Co(CO)3(NO) on an initially clean (110) surface of RuAl (coverage 1.00 × 10¹⁴ cm⁻², molecular state) was studied in r2SCAN+rVV10 (remark: at best metastable, as a reacted form is lower in r2SCAN+rVV10), where its shortest bond from adsorbate Co to surface Ru equals 2.57 Å, its shortest bond from adsorbate Co to surface Al equals 2.45 Å, its shortest bond from adsorbate C to surface Al equals 2.25 Å, its shortest bond from adsorbate O to surface Ru equals 2.13 Å, its shortest bond from adsorbate C to surface Ru equals 2.07 Å and its shortest bond from adsorbate N to surface Ru equals 1.98 Å. Within vdW-DF2, Co(CO)3(NO) adsorbed on Ru(0001), with a quarter layer of O in hcp hollows (2×2) (coverage 0.99 per nm², intact) is found to have a shortest bond from adsorbate Co to surface Ru of 2.72 Å.